Simulation summary

r2SCAN on HSE06 geometries predicts that a Mo_Al center in AlN (charge -1, spin 2, about C1 symmetry, nucleus: Al with 4 N at 1.86 to 1.91 Å, 3.13 Å from the atom with the most spin) (remark: the sign means little, as η is near 1) has a ²⁷Al nuclear quadrupole coupling constant (NQCC) of -3.42 MHz.